Calculated properties

| Crystal | Functional | Work of separation [J/m²] | Shortest distance across [Å] | Contact potential [eV] |
|---|---|---|---|---|
| I4/mcm TiSb2(112) on P63/mmc La(0001) | r2SCAN+rVV10 | 2.23 | 2.98 | 1.18 |